With HSE, we obtain for cubic Cs2MnVBr6 (#225) a maximum absolute local magnetic moment on Mn (atomic-sphere integration) of 4.55 μ_B and a maximum absolute local magnetic moment on V (atomic-sphere integration) of 2.65 μ_B.
With HSE, we obtain for tetragonal MgCuSi2P4 (#82) a maximum absolute local magnetic moment on Cu (atomic-sphere integration) of 0.26 μ_B.
With HSE, we obtain for trigonal K3CaMn2Br9 (#164) a maximum absolute local magnetic moment on Mn (atomic-sphere integration) of 4.51 μ_B.
With HSE, we obtain for triclinic La2V2N5 (#1) a maximum absolute local magnetic moment on V (atomic-sphere integration) of 0.68 μ_B.
Calculations on monoclinic KCuMnBr5 (#15) with HSE yield a maximum absolute local magnetic moment on Mn (atomic-sphere integration) of 4.48 μ_B and a maximum absolute local magnetic moment on Cu (atomic-sphere integration) of 0.57 μ_B.
Calculations on orthorhombic Ag2PO4 (#70) with HSE yield a maximum absolute local magnetic moment on Ag (atomic-sphere integration) of 0.26 μ_B and a maximum absolute local magnetic moment on O (atomic-sphere integration) of 0.10 μ_B.
With HSE, we obtain for trigonal K3DyOs2O9 (#164) (remark: 4f moments left out) a maximum absolute local magnetic moment on Os (atomic-sphere integration) of 0.69 μ_B.
With HSE, we obtain for monoclinic KNa2ZrF8 (#10) a maximum absolute local magnetic moment on F (atomic-sphere integration) of 0.48 μ_B.